Calculated properties

At the optB88-vdW//rev-vdW-DF2 level, the reaction Ru(cod)(CO)3* → Ru(CO)3* + cod* on Ru(0001) (cod: 1,5-cyclooctadiene) (remark: the same calculation in rev-vdW-DF2 missed its lab check; a ligand is bound by another atom than usual) shows an activation energy (E_a) relative to the adsorbed reactant state of 2.22 eV. At the r²SCAN+rVV10//rev-vdW-DF2 level, the bond scission of adsorbed CH3 that gives CH2* and H* on molybdenum (321) (remark: the same calculation in rev-vdW-DF2 missed its lab check) shows an activation energy (E_a) relative to the adsorbed reactant state of 0.75 eV.